DFT results

When Ti2Zr3S4Se6 (P3m1) is calculated with rVV10, the atomic volume is 23 A^3/atom.